Crystal & Symmetry & System & Theory & Result \\
\hline
Zr3Pt4As4 & P-43m & (110) surface & r2SCAN meta-GGA & surface energy 1.47 J/m^2 \\
SrPb6Cu2Se2S6 & P1 & - & HSE06 hybrid DFT & calculated E$_g$^dir 1.64 eV \\